Compound & Space group & Case & Theory & Remark & Result \\
\hline
Al2O3 on Si(001) & - & O atom (bonded to 3 Al at 1.80 to 1.90 Å; 1.4 Å from the defect's centre; 4.7 Å into the amorphous Al2O3 from the interface) at an O vacancy (charge +2; 4.3 Å into the amorphous Al2O3 from the interface) in a stack & HSE06 ΔSCF & atoms' shifts narrowly missed their lab check; one small model of the interface; includes a wider rearrangement of the stack; an unsure alignment & O 1s core-electron binding energy shift (ΔCEBE), zeroed at the interior average of the amorphous Al$_2$O$_3$ film without the defect 0.47 eV \\
amorphous InGa$_3$Zn$_2$O$_8$ with an amorphous HfO$_2$ overlayer & - & O atom (bonded to 2 Ga at 1.84 to 1.93 Å and 1 Hf at 2.14 Å; 3.2 Å from the defect's centre; 0.6 Å into the amorphous InGa3Zn2O8 from the interface) at a Ga vacancy with added H (charge -2; 3.0 Å into the amorphous InGa3Zn2O8 from the interface) in a stack & HSE06 ΔSCF & atoms' shifts narrowly missed their lab check; one small model of the interface; includes a wider rearrangement of the stack; an unsure alignment & E$_B$(O 1s, with defect) − E$_B$(O 1s, same atom without defect) 0.37 eV \\
SiO$_2$ on the (001) surface of Si$_{0.75}$Ge$_{0.25}$ constrained in plane to the silicon lattice & - & O atom (bonded to 2 Si at 1.61 to 1.67 Å with an angle of 131°; 3.1 Å from the defect's centre; 1.5 Å into the amorphous SiO2 from the interface) at a Si dangling bond (backed by two Si and one Ge, a centre of the Pb family) (charge -1; 0.7 Å into the Si0.75Ge0.25 from the interface) in a stack & r2SCAN ΔSCF on HSE06 geometries & atoms' shifts narrowly missed their lab check; one small model of the interface; the alloy is an ordered stand-in & E$_B$(O 1s, with defect) − E$_B$(O 1s, same atom without defect) -0.67 eV \\
bare β-Si$_3$N$_4$ (0001) surface & - & O atom (in C3H7O; bonded to C, and to Si of the surface) of reacted iPrOH (split into C3H7O (on Si) and H (on N)), adsorption density 0.67 nm⁻² & r2SCAN ΔSCF on r2SCAN+rVV10 geometries & not checked against measurements; the surface is metastable, as it has a lower form; other products may be lower & ΔE$_B$ O 1s vs. gas-phase iPrOH O bonded to H and C -1.52 eV; initial-state part of the O 1s shift (relative to O bonded to H and C in gaseous iPrOH) 0.45 eV; final-state (screening) part of the O 1s shift (relative to O bonded to H and C in gaseous iPrOH) -1.97 eV \\
rhombohedral LaAlO$_3$ & - & $\mathrm{Va_{O}}$-$\mathrm{Sr_{La}}$, charge +1, atom: O with 2 Al at 1.86 to 1.95 Å, 3 La at 2.65 to 2.70 Å and 1 Sr at 2.78 Å, 2.6 Å from the defect & PBEsol ΔSCF on r2SCAN geometries & such values missed their lab check & E$_B$(O 1s) − E$_B$(O 1s, perfect crystal) 0.26 eV \\
In-Ga-Zn oxide (amorphous, 1:2:1 metal atomic ratio) & - & O atom (neighbours Ga at 1.95 Å (which has 4 O), Zn at 2.07 Å (3 O), Zn at 2.09 Å (5 O), In at 2.11 Å (4 O); 2.42 Å from the defect) at an O vacancy (charge 0; the missing O was bonded to 1 In, 1 Ga and 1 Zn; nearest metals Ga at 1.6 Å, Zn at 1.8 Å, In at 2.5 Å, Zn at 3.2 Å and Ga at 3.3 Å) & LAK ΔSCF on r2SCAN geometries & not checked against measurements; a learned potential made the glass & O 1s core-level shift (CLS) from the mean O binding energy in the pristine film 0.11 eV \\
monoclinic ZrO2 & P21/c & Si on Zr's site next to Si on Zr's site, charge 0, atom: O with 2 Si at 1.67 to 1.87 Å and 1 Zr at 2.31 Å, 1.7 Å from the defect & r2SCAN ΔSCF & such values missed their lab check & O 1s core-level shift relative to the same site in the perfect crystal 1.18 eV; O 1s core-level shift with respect to the site-averaged pristine bulk value 0.95 eV; O 1s initial-state CLS vs. the equivalent site in defect-free bulk 0.54 eV; ΔE$_B$(O 1s) due to final-state effects (vs. the same site in the pristine host) 0.64 eV \\
bare anatase TiO2(101) & - & O atom (bonded to C, and to Ti of the surface) of intact adsorbed EtCOOH, coverage 0.86 per nm² & r2SCAN ΔSCF on r2SCAN+rVV10 geometries & not checked against measurements & core-level O 1s binding-energy shift relative to O bonded to C in gaseous EtCOOH -0.19 eV; initial-state part of the O 1s shift (relative to O bonded to C in gaseous EtCOOH) 1.52 eV; final-state (screening) part of the O 1s shift (relative to O bonded to C in gaseous EtCOOH) -1.71 eV \\
H-terminated Si(110) (one H per top-layer Si atom) & - & O atom (in C5H3F6O2; bonded to C, and to Si of the surface; accepting an H bond from O) of reacted hexafluoroacetylacetone (enol) (turned into C5H3F6O2 (with H from the slab, on Si)), adsorption density 0.80 nm⁻² & r2SCAN ΔSCF on r2SCAN+rVV10 geometries & not checked against measurements; other products may be lower & O 1s binding energy shift with respect to O bonded to C in Hhfac vapor -2.03 eV; initial-state part of the O 1s shift (relative to O bonded to C in gaseous Hhfac) -0.35 eV; final-state (screening) contribution to the O 1s core-level binding-energy shift relative to O bonded to C in gaseous Hhfac -1.68 eV \\
In-Ga-Zn oxide (amorphous, 3:2:1 metal atomic ratio) & - & O atom (neighbours Ga at 1.93 Å (which has 5 O), Ga at 1.95 Å (5 O), In at 2.27 Å (6 O), In at 2.47 Å (6 O)), undefected host, quenched structure no. 7 & LAK ΔSCF on r2SCAN geometries & not checked against measurements; a learned potential made the glass & O 1s core-level shift (CLS) from the mean O binding energy in the pristine film 0.08 eV \\
ordered Hf$_{0.5}$Zr$_{0.5}$O$_2$ & Pc & $\mathrm{Va_{Zr}}$-$\mathrm{Ta_{Hf}}$, polar orthorhombic phase, Hf and Zr in alternate (001) planes, charge -3, atom: O with 1 Ta at 1.83 Å and 1 Hf at 2.09 Å, 1.8 Å from the defect & HSE06 ΔSCF on r2SCAN geometries & such values missed their lab check & O 1s core-level shift relative to the same site in the perfect crystal -0.42 eV; O 1s core-level shift with respect to the site-averaged pristine bulk value -0.66 eV \\
In-Ga-Zn oxide (amorphous, 2:1:1 metal atomic ratio) & - & O atom (neighbours Ga at 1.84 Å (which has 4 O), Zn at 1.88 Å (4 O), In at 2.23 Å (4 O); 3.18 Å from the defect) at an O vacancy holding one H (charge -1; as H on metal; the missing O was bonded to 2 In and 1 Ga; nearest metals In at 2.0 Å, In at 2.1 Å, Ga at 2.1 Å, Zn at 2.7 Å and Zn at 3.2 Å) & HSE06 ΔSCF on r2SCAN geometries & not checked against measurements; a learned potential made the glass; it may ionize in a larger cell; metals trap two of the electrons, and in HSE06 such forms are almost never as stable as charge +1; without the cell's charged background, about 0.2 eV higher per unit of positive charge & O 1s core-level shift (CLS) from the mean O binding energy in the pristine film -0.01 eV \\
orthorhombic Hf0.5Zr0.5O2 between W(001) electrodes with 6.0 more O per nm² & - & O atom (bonded to 1 Zr at 2.12 Å, 2 W at 2.15 to 2.17 Å and 1 La at 2.53 Å; bonded to the added La; 1.5 Å outside the electrode's outer plane that the polarization points towards) at La on Zr's site (2.7 Å into the orthorhombic Hf0.5Zr0.5O2 from the electrode's outer plane that the polarization points towards) in a stack & PBEsol ΔSCF on r2SCAN geometries & atoms' shifts narrowly missed their lab check; one small model of the interface; the stack has a lower, rebuilt form; includes a wider rearrangement of the stack; the shift's zero is unsure by a few tenths of an eV & ΔE$_B$(O 1s) relative to the mean defect-free o-Hf$_{0.5}$Zr$_{0.5}$O$_2$ line at 3–5.5 Å from the metal 0.04 eV; initial-state part of the O 1s shift (relative to the mean line 3 to 5.5 Å from the metal in the orthorhombic Hf0.5Zr0.5O2 without the defect) 0.67 eV; final-state (screening) part of the O 1s shift (relative to the mean line 3 to 5.5 Å from the metal in the orthorhombic Hf0.5Zr0.5O2 without the defect) -0.63 eV \\
In-Ga-Zn oxide (amorphous, 1:4:1 metal atomic ratio) & - & O atom (neighbours Ga at 1.82 Å (which has 4 O), Ga at 1.88 Å (5 O), Zn at 2.06 Å (5 O)), undefected host, quenched structure no. 8 & r2SCAN ΔSCF & not checked against measurements; a learned potential made the glass & O 1s core-level shift (CLS) from the mean O binding energy in the pristine film -0.24 eV \\
amorphous In-Ga-Zn oxide (In:Ga:Zn = 2:3:1) & - & O atom (neighbours Zn at 1.95 Å (which has 5 O), In at 2.10 Å (6 O), In at 2.22 Å (5 O), In at 2.35 Å (6 O); 2.48 Å from the defect) at interstitial H (charge -1; as H on metal; nearest metals In at 1.9 Å, In at 2.0 Å, Ga at 3.0 Å, Ga at 3.2 Å and In at 3.4 Å) & HSE06 ΔSCF on r2SCAN geometries & not checked against measurements; a learned potential made the glass; the structure isn't a minimum in HSE06; usually not the lowest form at this charge; without the cell's charged background, about 0.2 eV higher per unit of positive charge & O 1s core-level shift (CLS) from the mean O binding energy in the pristine film -0.53 eV \\
amorphous InGaO_x (In/Ga = 1/5) & - & O atom (neighbours Ga at 1.87 Å (which has 4 O), Ga at 1.97 Å (4 O), In at 2.27 Å (5 O), In at 2.47 Å (6 O); 1.48 Å from the defect) at an O vacancy (charge +2; the missing O was bonded to 3 Ga; nearest metals Ga at 1.6 Å, Ga at 2.0 Å, Ga at 2.1 Å, In at 2.9 Å and Ga at 3.6 Å) & LAK ΔSCF on r2SCAN geometries & not checked against measurements; a learned potential made the glass; without the cell's charged background, about 0.2 eV higher per unit of positive charge & O 1s core-level shift (CLS) from the mean O binding energy in the pristine film 0.71 eV \\
a-Al$_2$O$_3$/($\bar{2}$01) β-Ga$_2$O$_3$ heterostructure & - & O atom (bonded to 1 H at 0.99 Å and 2 Al at 1.79 to 1.83 Å; bonded to the added H; 3.7 Å into the amorphous Al2O3 from the interface) at interstitial H (charge +1; 4.5 Å into the amorphous Al2O3 from the interface) in a stack & HSE06 ΔSCF & atoms' shifts narrowly missed their lab check; one small model of the interface; the glass has partly ordered; includes a wider rearrangement of the stack & E$_B$(O 1s, with defect) − E$_B$(O 1s, same atom without defect) 1.44 eV \\
HfO$_2$/SiO$_2$ on s-Si$_{0.5}$Ge$_{0.5}$(001) (pseudomorphic to Si) & - & O atom (bonded to 2 Si at 1.64 Å with an angle of 163°; 2.4 Å into the amorphous SiO2 from the Si0.5Ge0.5/SiO2 interface at the channel's upper face) in a stack & PBEsol ΔSCF on HSE06 geometries & atoms' shifts narrowly missed their lab check; one small model of the interface; the alloy is an ordered stand-in & O 1s core-level shift relative to the mean binding energy inside the amorphous SiO$_2$ on the channel's top face 0.09 eV; O 1s initial-state shift with respect to the average binding energy in the interior of the amorphous SiO$_2$ on top of the channel 0.22 eV; screening term in ΔE$_B$(O 1s), with zero at the interior mean of the a-SiO$_2$ film on the top surface of the channel -0.13 eV \\
orthorhombic Hf0.5Zr0.5O2(100) on amorphous SiO2 & - & O atom (bonded to 1 Si at 1.61 Å, 1 Zr at 2.17 Å and 1 Hf at 2.49 Å; 2.9 Å from the defect's centre; 0.2 Å into the amorphous SiO2 from the interface) at an O vacancy with added Cl (charge 0; spin moment 1 μB; 0.6 Å into the orthorhombic Hf0.5Zr0.5O2 from the interface) in a stack & PBEsol ΔSCF on HSE06 geometries & atoms' shifts narrowly missed their lab check; one small model of the interface; the alloy is an ordered stand-in; the mean of any spin-split line; includes this model's interface dipole & oxygen 1s binding-energy shift relative to the mean line inside defect-free orthorhombic Hf$_{0.5}$Zr$_{0.5}$O$_2$ 0.46 eV \\
bare AlN(10-10) & - & O atom (bonded to C, and to Al of the surface) of intact adsorbed hexafluoroacetylacetone (enol), coverage 1.08 per nm² & PBEsol ΔSCF on r2SCAN+rVV10 geometries & not checked against measurements; at best metastable, as a reacted form is lower & O 1s binding energy shift with respect to O bonded to C in Hhfac vapor -2.06 eV \\
amorphous In-Ga oxide (In:Ga = 1:1) & - & O atom (of a hydroxyl; neighbours Ga at 1.87 Å (which has 4 O), Ga at 1.94 Å (5 O); H at 0.997 Å; 1.0 Å from the defect) at an O vacancy holding two H (charge +2; as one H on metal and a hydroxyl; the missing O was bonded to 3 Ga; nearest metals Ga at 1.9 Å, Ga at 2.0 Å, Ga at 2.4 Å, In at 3.3 Å and Ga at 3.3 Å) & r2SCAN ΔSCF & a learned potential made the glass; without the cell's charged background, about 0.2 eV higher per unit of positive charge & O 1s core-level shift (CLS) from the mean O binding energy in the pristine film 1.67 eV \\
hydroxylated m-HfO$_2$($\bar{1}$11) with terminal and bridging OH coverages of 2.3 and 2.3 nm⁻² & - & O atom (in H3OSi; bonded to H and Si, and to Hf of the surface) of the adsorbed product of the step O-SiH2(NHtBu)* + H2O → O-SiH2(OH)* + tBuNH2 (earlier: SiH2(NHtBu)2 binds at O-H and loses NHtBu as tBuNH2), adsorption density 0.76 nm⁻² & HSE06 ΔSCF on r2SCAN+rVV10 geometries & not checked against measurements; the product may have lower forms & O 1s binding energy shift relative to O bonded to 2 H in gas-phase H$_2$O -1.99 eV \\
amorphous SiO$_2$ with an amorphous HfO$_2$ overlayer & - & O atom (bonded to 3 Hf at 1.97 to 2.09 Å; 3.8 Å from the defect's centre; 3.2 Å into the amorphous HfO2 from the other interface) at an O vacancy (charge +1; spin moment 1 μB; 5.5 Å into the amorphous HfO2 from the interface) in a stack & r2SCAN ΔSCF on HSE06 geometries & atoms' shifts narrowly missed their lab check; one small model of the interface; the mean of any spin-split line & E$_B$(O 1s, with defect) − E$_B$(O 1s, same atom without defect) 0.26 eV \\
alpha-Al2O3 & R-3c & La on Al's site next to a vacancy of Al, charge -3, atom: O with 2 Al at 1.72 to 1.80 Å and 1 La at 2.06 Å, 2.0 Å from the defect & r2SCAN ΔSCF & such values missed their lab check & E$_B$(O 1s) − E$_B$(O 1s, perfect crystal) -2.61 eV; initial-state O 1s binding-energy shift with respect to the pristine crystal -2.50 eV; screening contribution to the O 1s binding-energy shift with respect to the pristine crystal -0.11 eV \\
amorphous InZnO_x (In/Zn = 2/1) & - & O atom (neighbours Zn at 1.97 Å (which has 3 O), In at 2.15 Å (6 O), In at 2.15 Å (6 O), In at 2.31 Å (6 O); 2.7 Å from the defect) at interstitial H (charge -1; as H on metal; nearest metals Zn at 1.7 Å, In at 2.1 Å, In at 2.2 Å, In at 3.0 Å and In at 3.0 Å) & HSE06 ΔSCF on r2SCAN geometries & not checked against measurements; a learned potential made the glass; usually not the lowest form at this charge; without the cell's charged background, about 0.2 eV higher per unit of positive charge & O 1s core-level shift (CLS) from the mean O binding energy in the pristine film -0.13 eV \\
GaN(0001)–Al$_2$O$_3$ interface structure & - & O atom (bonded to 3 Al at 1.72 to 1.91 Å; 4.0 Å from the defect's centre; 3.4 Å into the amorphous Al2O3 from the interface at the N face (000-1) of GaN) at interstitial H (charge -1; 5.2 Å into the amorphous Al2O3 from the interface at the Ga face (0001) of GaN) in a stack & r2SCAN ΔSCF on HSE06 geometries & atoms' shifts narrowly missed their lab check; one small model of the interface; the glass has partly ordered; atoms move off their sites & E$_B$(O 1s, with defect) − E$_B$(O 1s, same atom without defect) -1.30 eV \\
GeO$_2$ film on the Ge(001) substrate in model 2 & - & O atom (bonded to 2 Ge at 1.73 to 1.88 Å with an angle of 138°; 0.0 Å from the defect's centre; 4.4 Å into the amorphous GeO2 from the interface) at an O dangling bond (backed by one Ge) (charge -1; 4.4 Å into the amorphous GeO2 from the interface) in a stack & PBEsol ΔSCF on HSE06 geometries & atoms' shifts narrowly missed their lab check; one small model of the interface & O 1s core-electron binding energy shift (ΔCEBE), zeroed at the interior average of the amorphous GeO$_2$ film without the defect -1.44 eV; O 1s core-level shift in the initial-state approximation, relative to the average for atoms inside the amorphous GeO$_2$ in the absence of the defect -1.09 eV; ΔBE(O 1s), final-state component, w.r.t. avg. BE inside defect-free a-GeO$_2$ -0.35 eV \\
amorphous GaZnO_x (Ga/Zn = 1/5) & - & O atom (neighbours Zn at 1.88 Å (which has 3 O), Zn at 1.96 Å (4 O), Zn at 2.00 Å (4 O), Zn at 2.08 Å (4 O)), undefected host, quenched structure no. 4 & LAK ΔSCF on r2SCAN geometries & not checked against measurements; a learned potential made the glass & O 1s core-level shift (CLS) from the mean O binding energy in the pristine film 0.28 eV \\
TaN(001)/a-Al$_2$O$_3$/TaN(001) stack & - & O atom (bonded to 3 Al at 1.74 to 1.90 Å; 3.6 Å into the amorphous Al2O3 from the electrode's outer plane) in a stack & PBEsol ΔSCF on r2SCAN geometries & atoms' shifts narrowly missed their lab check; one small model of the interface; the stack has a lower, rebuilt form; the shift's zero is unsure by a few tenths of an eV & O 1s peak shift toward higher binding energy from the average position in a-Al$_2$O$_3$ at 3 to 5.5 Å from the metal surface -0.30 eV; initial-state O 1s binding-energy shift, referenced to the average in the a-Al$_2$O$_3$ at 3–5.5 Å from the metal -0.26 eV; O 1s binding-energy shift due to final-state effects (reference: average line in amorphous Al$_2$O$_3$, 3 to 5.5 Å from the metal) -0.04 eV \\
amorphous In-Zn oxide (In:Zn = 1:1) & - & O atom (neighbours Zn at 2.02 Å (which has 5 O), In at 2.17 Å (5 O), In at 2.18 Å (5 O), Zn at 2.29 Å (4 O); 2.66 Å from the defect) at an O vacancy (charge 0; the missing O was bonded to 2 In and 2 Zn; nearest metals In at 1.7 Å, In at 2.0 Å, Zn at 2.1 Å, Zn at 2.5 Å and In at 3.6 Å) & r2SCAN ΔSCF & not checked against measurements; a learned potential made the glass & O 1s core-level shift (CLS) from the mean O binding energy in the pristine film -0.06 eV \\
amorphous In-Ga-Zn oxide (In:Ga:Zn = 3:1:1) & - & O atom (neighbours Ga at 1.84 Å (which has 4 O), In at 2.12 Å (5 O), In at 2.13 Å (6 O), In at 2.47 Å (6 O); 2.4 Å from the defect) at an O vacancy holding one H (charge +1; as H on metal; the missing O was bonded to 3 In; nearest metals In at 2.0 Å, In at 2.1 Å, In at 2.3 Å, Zn at 2.8 Å and Ga at 3.3 Å) & LAK ΔSCF on r2SCAN geometries & not checked against measurements; a learned potential made the glass; includes a lasting rearrangement of the glass; without the cell's charged background, about 0.2 eV higher per unit of positive charge & O 1s core-level shift (CLS) from the mean O binding energy in the pristine film 0.46 eV \\
clean (10$\bar{1}$0) surface of GaN & - & O atom (bonded to N and Ga of the surface) of adsorbed atomic O, adsorption density 1.01 nm⁻² & r2SCAN ΔSCF on r2SCAN+rVV10 geometries & not checked against measurements & O 1s binding energy shift relative to O bonded to 2 H in gas-phase H$_2$O -4.46 eV; O 1s initial-state shift vs. O bound to 2 H in H$_2$O(g) -0.02 eV; final-state contribution to the O 1s core-level shift relative to O bonded to 2 H in gas-phase H$_2$O -4.44 eV \\